Calculated properties

- Pd2AuZn3 in #123, neutral palladium-on-gold antisite defect (PdAu), 24-atom cell, chemical potentials of the pure elements: DFT (LDA) (remark: doubtful: it includes the strain energy of another functional's geometry) formation energy -0.57 eV
- In6AlPAs6 in #44, substitutional silicon on the arsenic site (SiAs) (site 3 of 3), 1-in-12 replacement: DFT-PBEsol substitution energy 1.36 eV
- (110)-oriented Pb2Sn2SSe3 surface in #99, film thickness 9.0 Å: DFT-HSE06 calculated smallest direct gap 0.968 eV
- Ca2Zn4InGa3 in P-4m2, Sn substituting for In, 1 in 4: vdW-DF2 (remark: doubtful: it includes the strain energy of another functional's geometry) substitution energy 0.19 eV
- Ga2Al3P5 in #8, substitutional oxygen on the phosphorus site (OP) (site 5 of 5), 1-in-15 replacement: LAK net spin moment of the cell 1 μB, largest spin moment on one atom 0.234 μB
- In2GaAlP4 in #38, substitutional sulfur on the phosphorus site (SP) (next to 2 Ga and 2 In), 1-in-24 replacement: DFT-r2SCAN lattice constant a 4.024 Å, lattice constant b 8.017 Å, lattice constant c 11.43 Å, mean distance from the doped site to its 4 nearest neighbours 2.551 Å, change in volume per atom 0.480 %
- scandium orthoaluminate perovskite in #62, substitutional iron on the aluminum site (FeAl), 1-in-8 replacement: PBEsol+SOC net spin moment of the cell 0.999 μB, largest spin moment on one atom 0.919 μB, largest orbital moment on one atom, in size 0.188 μB
- rhombohedral barium bismuth oxide, substitutional potassium on the bismuth site (KBi) (site 2 of 2), 1-in-8 replacement: DFT-PBEsol substitution energy 1.07 eV
- Sc3CoAu2 in #123, neutral scandium-on-cobalt antisite defect (ScCo), supercell size: 24 atoms: DFT-PBEsol density of states within about 0.4 eV of the Fermi level 0.840 states/eV per atom, net spin moment of the cell 0.000 μB, largest spin moment on one atom 0.000 μB
- Fe2TlS2 in #139: DFT-HSE06 density of states within about 0.4 eV of the Fermi level 0.249 states/eV per atom
- Y4BSeS2 in Cmmm: r2SCAN+SOC density of states within about 0.4 eV of the Fermi level 0.262 states/eV per atom, energy of mixing from Y4BSe3 and Y4BS3 in the Cmmm structure -21.31 meV/atom
- calcium dioxide, thin (001)-oriented layer, thickness ~14 Å, Mg replacing the outermost Ca atoms: DFT-PBEsol calculated band gap 1.50 eV
- (11-20)-oriented Co3Cu surface in #166, film thickness 3.7 Å: PBEsol+DMFT calculated band gap 0.00 eV
- HfPt2S2Se4 in #12, 2D slab, N = 2 layers: SevenNet-l3i5+D3(BJ) (machine-learned potential) cleavage energy 0.58 J/m²
- Fe2Pd8Pt in #12: MACE-MPA-0 (machine-learned potential) volume 14.9 Å³ per atom
- MnAl3 in #139, substitutional lead on the aluminum site (PbAl) (site 1 of 2), 1-in-27 replacement: DFT-PBEsol (remark: doubtful: the average over energy may be far from the value at the Fermi level itself, and can even change the other way) density of states within about 0.4 eV of the Fermi level 0.466 states/eV per atom, spin polarisation near the Fermi level -2.34 %
- La2RhSi3 in #191, substitutional gallium on the silicon site (GaSi), 1-in-12 replacement: N12 density of states within about 0.4 eV of the Fermi level 0.472 states/eV per atom
- (010)-oriented Ag7Cu3 surface in #38, film thickness 4.0 Å: DFT-HSE06 work function 4.40 eV
- Cd5OS4 in I-4m2, (100) surface, 6.1 Å film: DFT-r2SCAN (remark: doubtful: the cells may differ in a second way, such as a distortion that only some of them made, so their differences needn't come from the stated change) surface energy 0.54 J/m²
- Mg2Ni3B in R-3m, neutral Ni-on-Mg antisite, 24-atom cell, from the pure elements: DFT-PBEsol formation energy 0.71 eV
- zirconium chloronitride, substitutional carbon on the nitrogen site (CN) in a sheet, 1-in-8 replacement: optB88-vdW (remark: doubtful) net spin moment of the cell 0.101 μB, largest spin moment on one atom 0.033 μB
- YGeBi in #63, neutral yttrium-on-bismuth antisite defect (YBi), 30-atom cell, chemical potentials of the pure elements: DFT-HSE06 (remark: doubtful: it includes the strain energy of another functional's geometry) formation energy -0.03 eV
- IrRh2CoAl4 in #166: DFT-r2SCAN volume 12.8 Å³ per atom
- (100)-oriented UPS surface in #129, film thickness 5.6 Å: DFT-r2SCAN (remark: doubtful: it includes the strain energy of another functional's geometry) surface energy 1.17 J/m²
- (110)-oriented MgScZr2 surface in #99, film thickness 6.7 Å: PET-MAD-S 1.6 (machine-learned potential) surface energy 1.34 J/m²
- NbWV2O8 in #8, substitutional chlorine on the oxygen site (Cl(O)) (site 4 of 8), 1-in-24 replacement: DFT-r2SCAN density of states within about 0.4 eV of the Fermi level 0.238 states/eV per atom, spin polarisation near the Fermi level 81.80 %, net spin moment of the cell 15.99 μB, largest spin moment on one atom 1.957 μB
- TiFeSi in #189, substitutional germanium on the silicon site (GeSi) (next to 3 Fe and 6 Ti), 1-in-9 replacement: DFT-PBEsol (remark: doubtful: the average over energy may be far from the value at the Fermi level itself, and can even change the other way) density of states within about 0.4 eV of the Fermi level 0.665 states/eV per atom, spin polarisation near the Fermi level 32.56 %
- Ba2Au4Zn3Ga in #115, neutral gold-on-zinc antisite defect (AuZn) (5-fold site), 30-atom cell, chemical potentials of the pure elements: DFT-HSE06 (remark: doubtful: it includes the strain energy of another functional's geometry) formation energy 0.04 eV
- YScGa in #129, substitutional strontium on the yttrium site (SrY), 1-in-8 replacement: DFT-PBEsol density of states within about 0.4 eV of the Fermi level 1.229 states/eV per atom
- (001)-oriented BaPdSn surface in #198, film thickness 10.6 Å: DFT-r2SCAN surface energy 0.77 J/m²
- Sr4Cu4BiSb3 in #44: DFT-r2SCAN shear modulus (Hill average) 36.04 GPa, Young's modulus (Hill average) 87.71 GPa, energy of mixing from SrCuBi and SrCuSb in the P63/mmc structure 1.505 meV/atom, Poisson's ratio (Hill average) 0.217, longitudinal speed of sound in a polycrystal 4.023 km/s, transverse speed of sound in a polycrystal 2.419 km/s
- (11-20)-oriented LuPtP surface in #187, film thickness 4.1 Å: DFT-r2SCAN surface energy 1.56 J/m²